Computed values

According to PBEsol, a Ga atom occupying a Ge lattice site (GaGe) (site 1 of 2) in GeSi2N4 [No. 6] (1 in 4) (remark: doubtful) has a total spin magnetic moment of the cell of 0.070 μ_B and a largest local spin magnetic moment μ_spin of 0.029 μ_B.

According to PBEsol, a neutral Rb vacancy (VRb) in RbLaS2 [No. 166] (28-atom cell) (remark: doubtful: the moment doesn't fit the electron count, so bands are partly filled on this k-mesh) has a total spin magnetic moment of the cell of 0.815 μ_B and a largest local spin magnetic moment μ_spin of 0.069 μ_B.

At the PBEsol level, B substituting for Si (site 2 of 2) in SnSi2N4 [P21/m] (1 in 8) (remark: doubtful: the moment doesn't fit the electron count, so bands are partly filled on this k-mesh) shows a total spin magnetic moment of the cell of 0.626 μ_B and a largest local spin magnetic moment μ_spin of 0.123 μ_B.

According to PBEsol, a neutral Zn vacancy (VZn) (site 1 of 3) in Zn3CdSn2O8 [No. 6] (28-atom cell) has a total spin magnetic moment of the cell of 0.000 μ_B and a largest local spin magnetic moment μ_spin of 0.090 μ_B.

At the PBEsol level, a neutral Ga vacancy (VGa) (site 3 of 3) in ordered Al0.5Ga1.5O3 [No. 8] (30-atom cell) shows a total spin magnetic moment of the cell of 2.999 μ_B and a largest local spin magnetic moment μ_spin of 0.563 μ_B.

At the PBEsol level, a neutral Hf vacancy (4-fold site) in Hf3TiO8 [I-42m] (24-atom cell) (remark: doubtful: the moment doesn't fit the electron count, so bands are partly filled on this k-mesh) shows a total spin magnetic moment of the cell of 0.518 μ_B and a largest local spin magnetic moment μ_spin of 0.134 μ_B.

At the LDA level, a neutral N vacancy (next to 2 B) in GaAlB2N4 [Amm2] (32-atom cell) shows a total spin magnetic moment of the cell of 0.962 μ_B and a largest local spin magnetic moment μ_spin of 0.059 μ_B.

At the PBE level, a neutral Mg vacancy (VMg) in magnesium chromite (MgCr2O4) [No. 141] (28-atom cell) shows a total spin magnetic moment of the cell of 0.000 μ_B and a largest local spin magnetic moment μ_spin of 2.639 μ_B.

At the PBEsol level, Al substituting for Ge (4-fold site) in Ge2SiN4 [R3m] (1 in 8) (remark: doubtful: the moment doesn't fit the electron count, so bands are partly filled on this k-mesh) shows a total spin magnetic moment of the cell of 0.861 μ_B and a largest local spin magnetic moment μ_spin of 0.076 μ_B.

According to r²SCAN, a neutral S vacancy (VS) in HfSSe [No. 164] (24-atom cell) (remark: doubtful: the moment doesn't fit the electron count, so bands are partly filled on this k-mesh) has a total spin magnetic moment of the cell of 1.703 μ_B and a largest local spin magnetic moment μ_spin of 0.203 μ_B.

At the r²SCAN level, neutral Al on the Co site (AlCo) in Rh2CoNiAl4 [No. 123] (32-atom cell) (remark: doubtful) shows a total spin magnetic moment of the cell of 1.638 μ_B.

At the PBEsol level, a La atom occupying a Ca lattice site (LaCa) in novgorodovaite (CaCH2O3Cl) (1 in 4) shows a total spin magnetic moment of the cell of 1 μ_B and a largest local spin magnetic moment μ_spin of 0.113 μ_B.

At the r²SCAN level, a N atom occupying an O lattice site (NO) (site 4 of 4) in ordered Mg0.25Zn0.75O [No. 156] (1 in 16) shows a total spin magnetic moment of the cell of 1 μ_B and a largest local spin magnetic moment μ_spin of 0.422 μ_B.

According to PBE+D3(BJ), a neutral Si vacancy (VSi) (site 1 of 4) in SnGeSi4N8 [No. 6] (28-atom cell) has a total spin magnetic moment of the cell of 4 μ_B and a largest local spin magnetic moment μ_spin of 0.854 μ_B.

At the PBEsol level, Sr substituting for La in Mg2LaTaO6 [R-3] (1 in 4) shows a total spin magnetic moment of the cell of 0.998 μ_B and a largest local spin magnetic moment μ_spin of 0.059 μ_B.

At the PBE level, a Bi atom occupying a Ti lattice site (BiTi) in trirutile-type lithium hexafluorotitanate (1 in 4) shows a total spin magnetic moment of the cell of 1 μ_B and a largest local spin magnetic moment μ_spin of 0.132 μ_B.

According to r2SCAN+D3(BJ), a neutral S vacancy (VS) in ZrSSe [No. 156] (27-atom cell) (remark: doubtful) has a total spin magnetic moment of the cell of 0.380 μ_B and a largest local spin magnetic moment μ_spin of 0.042 μ_B.

According to WC, N substituting for O in Cu2CaO2 [I41/amd] (25% N) (remark: doubtful: the moment doesn't fit the electron count, so bands are partly filled on this k-mesh) has a total spin magnetic moment of the cell of 0.869 μ_B and a largest local spin magnetic moment μ_spin of 0.147 μ_B.

At the PW91 level, a Te atom occupying a Cl lattice site (TeCl) in a sheet of Ge4P2BrCl (1 in 4) (remark: doubtful: the moment doesn't fit the electron count, so bands are partly filled on this k-mesh) shows a total spin magnetic moment of the cell of 0.556 μ_B and a largest local spin magnetic moment μ_spin of 0.090 μ_B.

According to PBE+D3(BJ), a neutral Bi vacancy (VBi) in NaBiAsBr [No. 160] (28-atom cell) (remark: doubtful: the moment doesn't fit the electron count, so bands are partly filled on this k-mesh) has a total spin magnetic moment of the cell of 1.851 μ_B and a largest local spin magnetic moment μ_spin of 0.213 μ_B.

According to rSCAN, a Se atom occupying a F lattice site (SeF) in potassium tetrafluoroaurate (KAuF4) [No. 140] (1 in 16) has a total spin magnetic moment of the cell of 1 μ_B and a largest local spin magnetic moment μ_spin of 0.526 μ_B.

According to PBE, a neutral Hf vacancy (VHf) in monoclinic hafnium dioxide [No. 14] (24-atom cell) has a total spin magnetic moment of the cell of 4 μ_B and a largest local spin magnetic moment μ_spin of 0.773 μ_B.

According to PBEsol+D3(BJ), Si substituting for Al (site 1 of 3) in InAl3N4 [P3m1] (8.33% Si) (remark: doubtful) has a total spin magnetic moment of the cell of 0.066 μ_B and a largest local spin magnetic moment μ_spin of 0.004 μ_B.

According to r²SCAN, Si substituting for As in SrIn2As2 [P63/mmc] (1 in 12) (remark: doubtful: the moment doesn't fit the electron count, so bands are partly filled on this k-mesh) has a total spin magnetic moment of the cell of 0.556 μ_B and a largest local spin magnetic moment μ_spin of 0.042 μ_B.